{"formula": "amorphous SiO2 with 4.1 Si-CH3 per nm²", "case": "surface Si atom (bonded to 3 O, and to O of the adsorbate; 1.5 Å below the adsorbate-free surface's top heavy atom) beside reacted EtCOOH (turned into C4H9O2 (with CH3 from the slab, on Si)), coverage 0.69 per nm²", "xc": "r2SCAN ΔSCF on r2SCAN+rVV10 geometries", "remark": "its lab check passed, but had no case like this; one small patch, and a learned potential made the glass; other products may be lower", "Si 2p3/2 XPS peak position on a binding-energy scale zeroed at the adsorbate-free surface's vacuum level and calibrated with one measured line [eV]": 107.88, "ΔBE(Si 2p3/2) vs. the substrate peak [eV]": -0.21, "initial-state contribution to the Si 2p3/2 core-level shift relative to the substrate peak [eV]": -0.23, "relaxation contribution to the Si 2p3/2 chemical shift with respect to the substrate peak [eV]": 0.02}
{"formula": "La in place of Zr paired with a vacancy of O at the 180° domain wall on (010) in polar orthorhombic (Pca21) ZrO2", "case": "with the tetragonal pattern kept and the polar layers in register, charge +1, defect at (0, 0, 0) and (-0.25, -0.25, -0.25) of the non-polar parent's cell, 3-fold O site, one defect per 54 Å² of wall", "xc": "r2SCAN+rVV10", "remark": "not checked against measurements; the defect's form is only metastable; uncorrected for its images' field, which can attract the wall; the defect changes its form as the wall passes", "abs(ΔE) between the two domains [eV]": 0.280}
{"formula": "2-atom Au cluster on the bare, p(2×2)-reconstructed Si(100) surface with buckled dimers", "case": "lowest-energy isomer identified, without surface reaction", "xc": "GGA-PBEsol", "remark": "the same calculation in r2SCAN+rVV10 missed its lab check; may include a change of the surface itself; a much lower form may have been missed", "cluster binding energy per atom vs. separated adatoms on the surface (positive = bound) [eV]": 0.06, "adatom detachment energy (one atom, final state an isolated adatom) [eV]": 0.12, "energy per atom above the bulk-metal reference [eV]": 0.08, "average binding energy per atom of the supported cluster, free-atom reference (positive = bound) [eV]": 3.65}
{"formula": "the gas-phase dissociative ionization e⁻ + Sb(NH2) → Sb + NH2⁺ + 2 e⁻", "xc": "r2SCAN-D4//ωB97X-D3(BJ)", "remark": "not checked against measurements; a ground state's spin is unsure", "reaction threshold energy from thermochemistry at 0 K [eV]": 13.38}
{"formula": "HBr adsorbed on bare bixbyite Y2O3(111)", "case": "coverage 0.52 per nm², intact", "xc": "r2SCAN+rVV10", "remark": "at best metastable, as a reacted form is lower in r2SCAN+rVV10", "shortest bond from adsorbate Br to surface Y [Å]": 3.25, "largest change in Br-H bond length on adsorption [Å]": 0.014}
{"formula": "gaseous Ir(iPr-fmd)3", "case": "iPr-fmd: N,N'-diisopropylformamidinato", "xc": "PBE0-D3(BJ)", "molecular dipole moment [D]": 0.67, "HOMO energy level [eV]": -4.73, "theoretical ΔE_HOMO-LUMO [eV]": 4.53, "E_ZPE [kJ/mol]": 1713.7, "molar entropy under standard conditions of pressure, 298 K [J/(mol K)]": 872, "calculated harmonic wavenumber of the strongest IR absorption band [1/cm]": 1648}
{"formula": "HF-dosed m-ZrO2(-111), initially clean, at an uptake of 1.5 HF nm⁻²", "case": "surface area of 1.33 nm² per cell", "xc": "HSE06//r2SCAN+rVV10", "shift of the vacuum level from the unmodified surface, relative to the potential deep in the slab [eV]": -0.23}
{"formula": "zinc-blende SiGe", "case": "Os_Si, alloy with ordered site occupancies, energetically preferred defect structure taken separately for each charge", "xc": "DD-r2SCAN", "remark": "the same atoms are lower as another defect; not checked against measurements", "one third of the trace of the isotropic elastic dipole tensor, Tr(P)/3, in the 0 charge state (positive if the defect expands the lattice) [eV]": 0.2}
{"formula": "amorphous InGaZnO_x (In/Ga/Zn molar ratio 3/1/2)", "case": "Ga atom (neighbours O at 1.85, 1.91, 1.96, 1.98 and 2.00 Å; nearest metal Zn at 2.95 Å; 2.64 Å from the defect) at interstitial H (charge +1; as a hydroxyl; nearest metals Zn at 2.4 Å, In at 2.5 Å, Ga at 2.6 Å, Ga at 2.9 Å and In at 2.9 Å)", "xc": "HSE06 on r2SCAN geometries", "remark": "such values missed their lab check; a learned potential made the glass; includes a lasting rearrangement of the glass; the sign means little, as η is near 1", "NQCC C_Q for Ga-71 [MHz]": 8.6, "quadrupolar asymmetry": 1}
{"formula": "P21/c ZrO2 with 3.12% of the cations replaced by Ba, charge-balanced by O vacancies at 1.56% site concentration", "case": "on a (001) polar-phase template at 0% epitaxial strain, in its own energetically favored orientation, one Zr31BaO63 quasirandom configuration", "xc": "DFT-LDA", "remark": "not checked against measurements", "relative energy (polar Pca2_1 film = 0) [meV per formula unit]": -21.0}
{"formula": "Ti2Ni-type Hf2Co", "case": "r2SCAN lattice parameters and atomic positions", "xc": "HSE06 + Boltzmann transport with a constant mean free path", "remark": "the same calculation in r2SCAN missed its lab check", "apparent carrier concentration from the magnitude of the mean Hall coefficient at 295 K [×10²² cm⁻³]": 4.59, "ratio of Hall mobility to mean free path (in nm) at 295 K [cm² V⁻¹ s⁻¹]": 0.610}
{"formula": "clean Mo(110)", "case": "surface Mo atom (bonded to 10 Mo, and to O of the adsorbate; 0.1 Å above the adsorbate-free surface's top heavy atom; one of 5 alike) beside reacted MeSO3H (split into CH3OS (on Mo), O (on Mo) and OH (on Mo)), 0.89 nm⁻² coverage", "xc": "RPBE ΔSCF on r2SCAN+rVV10 geometries", "remark": "its lab check passed, but had no case like this; other products may be lower", "Mo 3d5/2 BE (vs. E_F, one-point calibration to experiment) [eV]": 227.91, "ΔBE(Mo 3d5/2) vs. the substrate peak [eV]": 0.01}
{"formula": "amorphous In-Ga-Zn oxide (In:Ga:Zn = 1:3:2)", "case": "H atom (neighbours Ga at 1.69 Å (which has 3 O), In at 1.98 Å (4 O); nearest O at 2.69 and 2.77 Å) at an O vacancy holding one H (charge +1; as H on metal; the missing O was bonded to 2 In, 1 Ga and 1 Zn; nearest metals Ga at 1.7 Å, In at 2.1 Å, In at 2.6 Å, Zn at 2.6 Å and Ga at 3.7 Å)", "xc": "r²SCAN", "remark": "such values missed their lab check, which had only other elements; a learned potential made the glass", "²H quadrupole coupling constant C_Q [MHz]": 0.061, "quadrupolar asymmetry": 0.34}
{"formula": "wurtzite ZnO", "case": "N_i, spin-polarized, total moment 1 μB at charge state +2 and 2 μB at charge state +1, not the lowest-energy structure but a metastable one at charge state +2", "xc": "DD-r2SCAN", "remark": "one charge is never the lowest (negative U); such values missed their lab check", "accepting-mode phonon energy ħΩ for charge state +2, along the +2/+1 configuration coordinate [meV]": 24, "Franck–Condon energy E_FC in final charge state +1, from the ground-state geometry of initial charge state +2 [eV]": 1.49, "S (q = +1, from the q = +2 geometry)": 51, "accepting-mode phonon energy ħΩ for charge state +1, along the +2/+1 configuration coordinate [meV]": 27, "emission linewidth at 0 K for electron capture by the +2 charge state [eV]": 0.52}
{"formula": "AlH3 adsorbed on the Ni (111) facet", "xc": "detailed balance with unit sticking on r2SCAN+rVV10//rev-vdW-DF2", "remark": "the same calculation in rev-vdW-DF2 missed its lab check on binding energies", "base-10 logarithm of the desorption rate constant in s⁻¹ at 200 °C": -12.9, "base-10 logarithm of the desorption rate constant in s⁻¹ at 300 °C": -7.8, "base-10 logarithm of the desorption rate constant in s⁻¹ at 400 °C": -4.3}
{"formula": "Ru(dmbd) adsorbed on Ru(10-15)", "case": "dmbd: 2,3-dimethylbutadiene", "xc": "rev-vdW-DF2", "shortest adsorbate-surface Ru-Ru bond length [Å]": 2.48, "shortest C–Ru bond length between adsorbate and surface [Å]": 2.16, "length of the Ru–C bond in the adsorbed state [Å]": 2.11, "longest C-C bond length in the adsorbate [Å]": 1.51}